First-principles data

PBEsol ΔSCF on r²SCAN+rVV10 geometries gives a C atom (bonded to 3 H and Al; C-Al 1.95 Å) of intact adsorbed AlMe3 on bare (001) surface of monoclinic HfO₂ (0.95 nm⁻² coverage) (remark: not checked against measurements; the surface is metastable, as it has a lower form; at best metastable, as a reacted form is lower) a core-level C 1s binding-energy shift (relative to C bonded to 3 H and Al in gaseous AlMe3) of -1.01 eV.
r²SCAN ΔSCF on r²SCAN+rVV10 geometries predicts that a C atom (in C6H16HfN2; bonded to 3 H and N; one of 2 alike) of the adsorbed product of the step O-Hf(NEtMe)3* + H → O-Hf(NEtMe)2* + HNEtMe (earlier: Hf(NEtMe)4 binds at O-H and loses NEtMe as HNEtMe) on SiO₂(101) (α-cristobalite, single SiOH: 4.9 nm⁻²) (0.61 nm⁻² coverage) (remark: not checked against measurements; the product may have lower forms) has a core-level C 1s binding-energy shift (relative to C bonded to 3 H and N in gaseous Hf(NEtMe)4, a mean over 4 such atoms) of 0.10 eV, an initial-state part of the C 1s shift (relative to C bonded to 3 H and N in gaseous Hf(NEtMe)4, a mean over 4 such atoms) of 0.46 eV and a final-state (screening) part of the C 1s shift (relative to C bonded to 3 H and N in gaseous Hf(NEtMe)4, a mean over 4 such atoms) of -0.36 eV.
HSE06 ΔSCF on r²SCAN+rVV10 geometries predicts that a C atom (bonded to O and Co; C-O 1.17 Å, C-Co 1.74 Å; one of 2 alike) of intact adsorbed dicobalt hexacarbonyl tert-butylacetylene on bare α-Al2O3(0001) (coverage 0.73 per nm²) (remark: not checked against measurements; a bond of the surface opens; less sure, as electrons probably drifted into a level that the hole pulls down) has a core-level C 1s binding-energy shift (relative to C bonded to O and Co in gaseous CCTBA, a mean over 6 such atoms) of -0.01 eV.
HSE06 ΔSCF on r²SCAN+rVV10 geometries gives a C atom (in C2H10HfN3; bonded to 3 H and N; one of 2 alike) of the adsorbed product of the step N-Hf(NH2)(NMe2)2* + NH3 → N-Hf(NH2)2(NMe2)* + HNMe2 (earlier: Hf(NMe2)4 binds at N-H and loses NMe2 as HNMe2, then NH3 replaces the grafted group's NMe2 with NH2, releasing HNMe2) on Si₃N₄(0001) (β phase, NH₂: 6.0 nm⁻², NH: 6.0 nm⁻²) (0.67 nm⁻² coverage) (remark: not checked against measurements; the product may have lower forms) a core-level C 1s binding-energy shift (relative to C bonded to 3 H and N in gaseous Hf(NMe2)4, a mean over 8 such atoms) of -1.80 eV.